Computed values

Q: What does r²SCAN+rVV10 give for K4NaBi11Fe12O38 in I-4m2?
A: The G-modulus is 19 GPa and the modulus of elasticity is 55 GPa.

Q: What does r²SCAN give for Mn3Be3C in Fd-3m?
A: The G-modulus is 129 GPa and the modulus of elasticity is 295 GPa.

Q: What does r²SCAN+U give for Cu2MoO5 (copper molybdenum oxide) in I4_1/a?
A: The G-modulus is 36 GPa and the modulus of elasticity is 97 GPa.

Q: What does r²SCAN give for Re2Si (rhenium silicide) in Pbam?
A: The G-modulus is 182 GPa and the modulus of elasticity is 457 GPa.

Q: What does r²SCAN give for Fe4CoAl5 intermetallic in P4/m?
A: The G-modulus is 97 GPa and the modulus of elasticity is 237 GPa.

Task: estimate the r²SCAN+U result for CsFePO5 in P-1.
Answer: G-modulus 14 GPa and modulus of elasticity 37 GPa

Task: estimate the r²SCAN+U+rVV10 result for CuVO3 (copper vanadium oxide) in R3c.
Answer: G-modulus 41.8 GPa and modulus of elasticity 115 GPa

Task: estimate the r²SCAN result for MgBe4CN2 in R-3m.
Answer: G-modulus 196 GPa and modulus of elasticity 442 GPa

Task: estimate the r²SCAN result for HfTiN2 in R-3m.
Answer: G-modulus 178.2 GPa and modulus of elasticity 439 GPa

Task: estimate the r²SCAN result for L21 Co2HfAl.
Answer: G-modulus 109 GPa and modulus of elasticity 267 GPa

Task: estimate the r²SCAN result for L10 FeAu.
Answer: G-modulus 50 GPa and modulus of elasticity 135 GPa

Q: What does r²SCAN give for Cd2Os2O7 in Fd-3m?
A: The G-modulus is 92 GPa and the modulus of elasticity is 236 GPa.

Q: What does r²SCAN give for zavaritskite (bismuth oxyfluoride) in P4/nmm?
A: The G-modulus is 33 GPa and the modulus of elasticity is 88 GPa.

Q: What does r²SCAN give for BaPt2Al2 intermetallic in I4/mmm?
A: The G-modulus is 25 GPa and the modulus of elasticity is 64 GPa.

Task: estimate the r²SCAN+U result for Mo2O5 (molybdenum pentoxide) in C2/m.
Answer: G-modulus 16 GPa and modulus of elasticity 38 GPa

Task: estimate the r²SCAN result for V(AsO3)(O2) in Cc.
Answer: G-modulus 10 GPa and modulus of elasticity 24 GPa